r²SCAN+D3(BJ) gives Sb3PS2Se4 [#8] (remark: doubtful: it relaxed to a cell whose proportions differ from the given one's by over 8%) a ΔH_f of -0.20 eV/atom.
HSE gives Ag3SO4F [#215] a cell parameter a of 5.056 Å, a theoretical density of 5.637 g/cm³, a mean nearest-neighbour (NN) spacing of 1.941 Å, a shortest O–neighbor distance in the first coordination shell of 1.479 Å and a maximum distance from O to its first-shell neighbors of 1.479 Å.
r²SCAN+D3(BJ)-ATM predicts that SrYInSnO6 [R3] has a conduction-band effective mass of 0.35 m₀.
GGA-PBEsol gives CaLaAsS [R3m] a theoretical E_g of 0.47 eV.
GGA-PBEsol predicts that CsLi2TeBr [#107] has a theoretical minimum direct energy gap of 2.594 eV.
HSE gives TiTa2Ge6 [#21] a ΔH_f of -0.35 eV/atom.
r²SCAN predicts that RbTe [#55] (remark: doubtful) has a mean electronic dielectric constant ε_∞ of 5.259 and a static refractive index n(0) averaged over directions of 2.293.
r²SCAN predicts that Ra2ZnSO6 [#225] has a ΔH_f of -1.76 eV/atom.